Calculated properties

According to DFT-PBEsol, Ba2Ag2AsSb in P-6m2 has an elastic constant C44 of 27.37 GPa, a Poisson's ratio (Hill average) of 0.248, a longitudinal speed of sound in a polycrystal of 3.615 km/s, a transverse speed of sound in a polycrystal of 2.093 km/s and an elastic Debye temperature of 226.2 K.
At the MACE-MPA-0 (machine-learned potential) level, Fe2Co2Ni in R3m shows an elastic constant C44 of 38.50 GPa, a Poisson's ratio (Hill average) of 0.379, a longitudinal speed of sound in a polycrystal of 4.990 km/s, a transverse speed of sound in a polycrystal of 2.203 km/s and an elastic Debye temperature of 328.0 K.
According to PET-OMat-S (machine-learned potential), Hf3NbC2Si2 in P3m1 has an elastic constant C44 of 132.2 GPa, a Poisson's ratio (Hill average) of 0.252, a longitudinal speed of sound in a polycrystal of 5.619 km/s, a transverse speed of sound in a polycrystal of 3.237 km/s and an elastic Debye temperature of 432.0 K.
According to EAM (force field), Ta7Ni6 in R-3m has an elastic constant C44 of 21.84 GPa, a Poisson's ratio (Hill average) of 0.375, a longitudinal speed of sound in a polycrystal of 3.747 km/s, a transverse speed of sound in a polycrystal of 1.676 km/s and an elastic Debye temperature of 232.2 K.
At the DFT-PBEsol level, Cd3HgS2Te2 in P3m1 shows an elastic constant C44 of 11.60 GPa, a Poisson's ratio (Hill average) of 0.367, a longitudinal speed of sound in a polycrystal of 3.321 km/s, a transverse speed of sound in a polycrystal of 1.523 km/s and an elastic Debye temperature of 165.7 K.
At the DFT-PBEsol level, rutile MgF2 in P42/mnm shows an elastic constant C44 of 51.80 GPa, a Poisson's ratio (Hill average) of 0.280, a longitudinal speed of sound in a polycrystal of 7.261 km/s, a transverse speed of sound in a polycrystal of 4.015 km/s and an elastic Debye temperature of 599.1 K. Experiment gives it a C44 of 55.2 GPa (single crystal, 298 K, ultrasonic pulse), a Poisson's ratio of 0.269, a longitudinal speed of sound of 7.41 km/s (rutile, polycrystal, 298 K, ultrasonic pulse), a transverse speed of sound of 4.14 km/s (rutile, polycrystal) and a Debye temperature of 535 K (tetragonal, single crystal).
According to PET-OMat-S (machine-learned potential), CoAuCuSn3 in P-3m1 has an elastic constant C44 of 43.26 GPa, a Poisson's ratio (Hill average) of 0.343, a longitudinal speed of sound in a polycrystal of 3.677 km/s, a transverse speed of sound in a polycrystal of 1.797 km/s and an elastic Debye temperature of 222.4 K.
At the PET-MAD-S 1.6 (machine-learned potential) level, BaZn2AlSn in I4mm shows an elastic constant C44 of 4.60 GPa, a Poisson's ratio (Hill average) of 0.367, a longitudinal speed of sound in a polycrystal of 3.350 km/s, a transverse speed of sound in a polycrystal of 1.537 km/s and an elastic Debye temperature of 178.8 K.
At the PET-OMat-S (machine-learned potential) level, Ru7Rh5 in P-6m2 shows an elastic constant C44 of 100.9 GPa and a Poisson's ratio (Hill average) of 0.290.
According to EAM (force field), Ti2Co3Al2 in R3m (remark: doubtful: it relaxed to a cell whose proportions differ from the given one's by over 8%) has an elastic constant C44 of 41.71 GPa, a Poisson's ratio (Hill average) of 0.322, a longitudinal speed of sound in a polycrystal of 5.737 km/s, a transverse speed of sound in a polycrystal of 2.939 km/s and an elastic Debye temperature of 401.7 K.
According to PET-OMat-S (machine-learned potential), Ba2SrAg6 in P6/mmm has an elastic constant C44 of 16.37 GPa and a Poisson's ratio (Hill average) of 0.317.
According to MACE-MPA-0 (machine-learned potential), yttrium orthotantalate in I4_1/amd has an elastic constant C44 of 15.18 GPa, a highest zone-centre vibration of the computed cell of 893.1 cm⁻¹, a Poisson's ratio (Hill average) of 0.384, a longitudinal speed of sound in a polycrystal of 5.347 km/s, a transverse speed of sound in a polycrystal of 2.318 km/s and an elastic Debye temperature of 314.8 K.
According to MACE-MPA-0 (machine-learned potential), Ni4AgAl5 in P4/mmm has an elastic constant C44 of 61.20 GPa, a Poisson's ratio (Hill average) of 0.329, a longitudinal speed of sound in a polycrystal of 5.834 km/s, a transverse speed of sound in a polycrystal of 2.944 km/s and an elastic Debye temperature of 419.2 K.
At the MACE-MPA-0 (machine-learned potential) level, Pd4Te in P-42_1c shows an elastic constant C44 of 29.03 GPa, a Poisson's ratio (Hill average) of 0.402, a longitudinal speed of sound in a polycrystal of 3.941 km/s, a transverse speed of sound in a polycrystal of 1.593 km/s and an elastic Debye temperature of 206.9 K.
According to PET-OMat-S (machine-learned potential), Ti4PdAu in P4/mmm has an elastic constant C44 of 83.74 GPa, a Poisson's ratio (Hill average) of 0.358, a longitudinal speed of sound in a polycrystal of 4.762 km/s, a transverse speed of sound in a polycrystal of 2.236 km/s and an elastic Debye temperature of 293.0 K.
According to hybrid DFT (HSE06), Ba2NH in P-3m1 has an elastic constant C44 of 14.78 GPa, a Poisson's ratio (Hill average) of 0.266, a longitudinal speed of sound in a polycrystal of 3.334 km/s, a transverse speed of sound in a polycrystal of 1.882 km/s and an elastic Debye temperature of 219.0 K.